Q: What does DFT-r2SCAN give for neutral V_C (next to 6 Ti) in rhombohedral HfTi4C2N3 in R3m, rhombohedral (40-atom simulation cell)?
A: The density of states within about 0.4 eV of the Fermi level is 0.331 states/eV per atom.

Q: What does DFT-HSE06 give for Ni_Pt in rhombohedral Nb2Mn3Pt in R-3m, rhombohedral (1 out of 4)?
A: The density of states within about 0.4 eV of the Fermi level is 0.558 states/eV per atom.

Q: What does DFT-r2SCAN give for neutral V_Nb (site 1 of 2) in tetragonal Sr4Nb3O10 in I4/mmm, tetragonal (34-atom simulation cell)?
A: The density of states within about 0.4 eV of the Fermi level is 0.043 states/eV per atom.

Q: What does DFT-r2SCAN give for monoclinic FeRuPd6Ni4 in C2/m, monoclinic?
A: The density of states within about 0.4 eV of the Fermi level is 0.849 states/eV per atom, the spin polarisation near the Fermi level is -59.18 %, the shear modulus (Hill average) is 81.50 GPa, the Young's modulus (Hill average) is 214.6 GPa, the largest spin moment on one atom is 3.505 μB and the energy of mixing from FePd3Ni2 and RuPd3Ni2 in the Cmmm structure is -41.62 meV/atom.

Task: estimate the DFT-HSE06 result for Rh_Ir in tetragonal Ir2CuZn5 in I4/mmm, tetragonal (1 out of 8).
Answer: density of states within about 0.4 eV of the Fermi level 0.268 states/eV per atom

Q: What does BEEF-vdW give for Nb_Ta in rhombohedral Ti2TaRu4Al in R3m, rhombohedral (1 out of 4)?
A: The density of states within about 0.4 eV of the Fermi level is 0.198 states/eV per atom.

Task: estimate the DFT-PBEsol result for Si_Al in tetragonal CoAl2 in P4/mmm, tetragonal (1 out of 16).
Answer: density of states within about 0.4 eV of the Fermi level 0.467 states/eV per atom

Q: What does r2SCAN+SOC give for orthorhombic Ti9Ta2Pd16 in Fmm2, orthorhombic (long dopant–dopant distance)?
A: The density of states within about 0.4 eV of the Fermi level is 0.749 states/eV per atom.

Task: estimate the DFT (LDA) result for tetragonal MnCo2Sn in P4/mmm, tetragonal.
Answer: density of states within about 0.4 eV of the Fermi level 0.608 states/eV per atom, spin polarisation near the Fermi level 27.72 % and largest spin moment on one atom 3.086 μB
When MnCo2Sn (L2_1, Fm-3m) is measured, the ordered moment is 4 μB (for Mn).

Task: estimate the HSE03 result for Hg substituting for In in rock-salt InAs in Fm-3m (1 in 16) (remark: doubtful: this method may have relaxed the cell to another structure than the given one).
Answer: density of states within about 0.4 eV of the Fermi level 0.436 states/eV per atom

Q: What does DFT-r2SCAN give for neutral V_Ag (11-fold site) in tetragonal SrMgAg5 in I-4m2, tetragonal (28-atom simulation cell)?
A: The density of states within about 0.4 eV of the Fermi level is 0.355 states/eV per atom.

Q: What does rev-vdW-DF2 give for Ca_Y (5-fold site) in monoclinic Y5Ir3 in Cc, monoclinic (1 out of 20)?
A: The density of states within about 0.4 eV of the Fermi level is 0.670 states/eV per atom.

Task: estimate the optB88-vdW result for Si_Al (site 2 of 7) in triclinic MoAl4 in P1, triclinic (1 out of 24).
Answer: density of states within about 0.4 eV of the Fermi level 0.301 states/eV per atom

Q: What does BEEF-vdW give for orthorhombic TaMnNi5Rh in Pmmm, orthorhombic?
A: The density of states within about 0.4 eV of the Fermi level is 0.847 states/eV per atom, the spin polarisation near the Fermi level is 5.72 %, the largest spin moment on one atom is 3.534 μB and the energy of mixing from TaMnRh6 and TaMnNi6 in the P4/mmm structure is 2.069 meV/atom.

Task: estimate the r2SCAN+SOC result for trigonal La3RhPt2Sn3 in P31m, trigonal.
Answer: density of states within about 0.4 eV of the Fermi level 0.383 states/eV per atom

Q: What does DFT-PBEsol give for Lu_Pd in cubic PdSe2 in Pa-3, cubic (1 out of 8)?
A: The density of states within about 0.4 eV of the Fermi level is 0.582 states/eV per atom.

Q: What does DFT-PBEsol give for GdCoPbSi2 in Fmm2?
A: The density of states within about 0.4 eV of the Fermi level is 0.702 states/eV per atom, the spin polarisation near the Fermi level is -48.45 %, the shear modulus (Hill average) is 41.96 GPa, the Young's modulus (Hill average) is 110.8 GPa, the largest spin moment on one atom is 6.923 μB and the energy of mixing from GdCoSi3 and GdCoPb3 in the I4mm structure is 167.8 meV/atom.

Q: What does DFT-HSE06 give for Ag_Rh (9-fold site) in hexagonal ZrRhSn in P-62c, hexagonal (1 out of 12)?
A: The density of states within about 0.4 eV of the Fermi level is 0.263 states/eV per atom.

Task: estimate the DFT-r2SCAN result for a neutral Sc-on-Al antisite (8-fold site) in Ca2ScPt4Al3 in P-4m2 (30-atom cell).
Answer: density of states within about 0.4 eV of the Fermi level 0.502 states/eV per atom

Q: What does N12 give for neutral V_Ir in hexagonal Ta2IrGa3 in P63/mmc, hexagonal (36-atom simulation cell) (remark: doubtful: the average over energy may be far from the value at the Fermi level itself, and can even change the other way)?
A: The density of states within about 0.4 eV of the Fermi level is 0.518 states/eV per atom.

Q: What does PBEsol+D3(BJ) give for As_Ge in tetragonal BaMgAgGe2 in I-4m2, tetragonal (1 out of 10)?
A: The density of states within about 0.4 eV of the Fermi level is 0.267 states/eV per atom.

Q: What does HSE12s give for monoclinic WB in C2/c, monoclinic?
A: The density of states within about 0.4 eV of the Fermi level is 0.304 states/eV per atom.

Q: What does rVV10 give for Au_Si in tetragonal Nb3Si2 in P4/mbm, tetragonal (1 out of 12)?
A: The density of states within about 0.4 eV of the Fermi level is 0.526 states/eV per atom.

Task: estimate the HSE03 result for Sn substituting for Zr (15-fold site) in Zr3IrN in Cmcm (1 in 18).
Answer: density of states within about 0.4 eV of the Fermi level 0.465 states/eV per atom

Q: What does HSEsol give for neutral V_S in rhombohedral Zr4P3S in R-3m, rhombohedral (32-atom simulation cell)?
A: The density of states within about 0.4 eV of the Fermi level is 0.394 states/eV per atom.

Q: What does DFT (LDA) give for orthorhombic AgCu5Sn2 in Pmm2, orthorhombic?
A: The density of states within about 0.4 eV of the Fermi level is 0.255 states/eV per atom.

Q: What does DFT-r2SCAN give for a neutral Cu-on-V antisite in VCu5Al2 in Pmmm (32-atom cell)?
A: The density of states within about 0.4 eV of the Fermi level is 0.316 states/eV per atom, the spin polarisation near the Fermi level is 2.54 % and the largest spin moment on one atom is 2.090 μB.

Task: estimate the DFT-PBEsol result for Ru_V in L10 VIr (1 out of 16).
Answer: density of states within about 0.4 eV of the Fermi level 1.007 states/eV per atom

Task: estimate the SCAN+rVV10 result for trigonal La3ZnIn2 in P-3m1, trigonal.
Answer: density of states within about 0.4 eV of the Fermi level 0.811 states/eV per atom

Task: estimate the DFT-HSE06 result for P_Ge (site 7 of 7) in rhombohedral ordered Ge3.5Si2.5C in R3m, rhombohedral (with 14.3% phosphorus).
Answer: density of states within about 0.4 eV of the Fermi level 0.099 states/eV per atom

Task: estimate the DFT-r2SCAN result for Mg_Au in tetragonal TiAu2 in I4/mmm, tetragonal (1 out of 18).
Answer: density of states within about 0.4 eV of the Fermi level 0.561 states/eV per atom, spin polarisation near the Fermi level 45.89 %, net spin moment of the cell 5.607 μB and largest spin moment on one atom 0.607 μB

Task: estimate the DFT-PBEsol result for a neutral Ge vacancy in Heusler LiNi2Ge in Fm-3m (32-atom cell).
Answer: density of states within about 0.4 eV of the Fermi level 0.576 states/eV per atom